formula  symmetry  system  functional  formation energy E_f [eV]
Fe4AlSi3  P4/mmm  neutral Si vacancy (site 2 of 3), 32-atom cell, from the pure elements  DFT (PBEsol)  4.00